Calculated properties

germanium (100)-(2×1) with a single chlorine on each dimer atom, etch step (*Ge)GeCl3 → *GeCl + GeCl2(g) (GeCl2 leaving; once the site has reacted with 2 HCl), in-plane supercell area: 1.28 nm2 | rev-vdW-DF2//r²SCAN+rVV10 (remark: not checked against measurements; includes the strain of a crowded layer) | reaction energy to the adsorbed products, before desorption -0.08 eV
Si-doped tetragonal ZrO2 (P42/nmc) with 6.25% of the cation sites substituted, in-plane lattice fixed to the polar phase's (111) plane at -1% biaxial strain, most stable orientation of this phase, one Zr30Si2O64 special quasirandom structure | r2SCAN (remark: not checked against measurements) | smallest of the three pseudocubic lattice parameters 5.067 Å | intermediate pseudocubic lattice constant 5.072 Å | largest pseudocubic lattice parameter 5.267 Å